crystal	space group	functional	magnetic moment [μ_B/atom]
monoclinic CdZn2O3	Cc, monoclinic	DFT-HSE06	0.00
LiHgAsO4	Pnma	DFT-r2SCAN	0.00